Q: What does DFT-PBE give for Ce₂PdIn₈ intermetallic (P4/mmm, tetragonal)?
A: The net magnetic moment is 0.00 μB/atom.

Task: estimate the r2SCAN+rVV10 result for Ag₂AuCl₄ (silver gold chloride) (P-1, triclinic) (remark: the magnetic order is undecided).
Answer: net magnetic moment 0.00 μB/atom

Task: estimate the r2SCAN+rVV10 result for CsLi₂Au₃S₃ (cesium lithium gold sulfide) (Pmma, orthorhombic).
Answer: net magnetic moment 0.00 μB/atom

Task: estimate the r2SCAN+U result for CoF₃ (cobalt fluoride) (Immm, orthorhombic).
Answer: net magnetic moment 0.00 μB/atom

Q: What does r2SCANh give for rorisite (CaClF)?
A: The net magnetic moment is 0.00 μB/atom.

Q: What does r2SCAN+rVV10 give for Tl4SnSBr4 (Pm)?
A: The net magnetic moment is 0.00 μB/atom.

Task: estimate the r2SCAN+rVV10 result for Ba₂AsP₅ (Cm, monoclinic).
Answer: net magnetic moment 0.00 μB/atom

Q: What does DFT-r2SCAN give for Cs₂Ca₃Br₈ (cesium calcium bromide) (R-3m, rhombohedral)?
A: The net magnetic moment is 0.00 μB/atom.

Task: estimate the DFT-PBE result for BaCuVS4 (Ama2).
Answer: net magnetic moment 0.00 μB/atom

Task: estimate the r2SCAN+D4 result for NH₃Se₂Br₂ (P-1, triclinic).
Answer: net magnetic moment 0.00 μB/atom

Task: estimate the DFT-HSE06 result for Lu₂S₃ (lutetium sulfide) (Pnma, orthorhombic).
Answer: net magnetic moment 0.00 μB/atom

Q: What does DFT-r2SCAN give for Ba₂ScRuO₆ (barium scandium ruthenium oxide) (I4/mmm, tetragonal)?
A: The net magnetic moment is 0.00 μB/atom.

Q: What does DFT-PBE give for HgCo2O4 (Pmma)?
A: The net magnetic moment is 0.00 μB/atom.

Q: What does DFT-r2SCAN give for Pr3Tm3AuBi2 (P-62m) (remark: 4f moments left out)?
A: The net magnetic moment is 0.55 μB/atom.

Q: What does DFT-HSE06 give for Tl2HfO2F2 (P-3m1)?
A: The net magnetic moment is 0.00 μB/atom.

Task: estimate the DFT-r2SCAN result for CsBaBr₃ (cesium barium bromide) (Cmcm, orthorhombic).
Answer: net magnetic moment 0.00 μB/atom

Q: What does r2SCAN+U give for elpasolite NiNaK₂F₆?
A: The net magnetic moment is 0.30 μB/atom.

Q: What does r2SCAN+rVV10 give for PtI₃Br (Cc, monoclinic)?
A: The net magnetic moment is 0.00 μB/atom.

Task: estimate the DFT-r2SCAN result for LaAgAu intermetallic (Imm2, orthorhombic).
Answer: net magnetic moment 0.00 μB/atom

Q: What does DFT-r2SCAN give for RbAgCdTe₂ (rubidium silver cadmium telluride) (I-4m2, tetragonal)?
A: The net magnetic moment is 0.00 μB/atom.

Task: estimate the r2SCAN+rVV10 result for CrSrC₃I₄ (C2/m, monoclinic).
Answer: net magnetic moment 0.00 μB/atom

Task: estimate the r2SCAN+U result for CoLi₂SiO₄ (Pc, monoclinic).
Answer: net magnetic moment 0.00 μB/atom

Q: What does DFT-r2SCAN give for Mg2CdSb2 (P-4m2)?
A: The net magnetic moment is 0.00 μB/atom.

Task: estimate the r2SCAN+rVV10 result for ThFe₂Br (thorium iron bromide) (P-3m1, trigonal) (remark: the magnetic order is undecided).
Answer: net magnetic moment 1.03 μB/atom